Calculated properties

Formula & Symmetry & Method & Remark & Result \\
\hline
tetragonal Gd3Si2 & P4/mbm, No. 127 & DFT (r2SCAN) & - & mean density of states in a window of roughly ±0.2 eV centred on EF 0.482 states/eV per atom; near-EF spin polarization 28.38 %; highest spin moment of any atom 7.174 Bohr magnetons \\
V5Ta & P-62m & hybrid DFT (HSE06) & doubtful: it includes the strain energy of another functional's geometry & ΔEf 0.31 eV per atom \\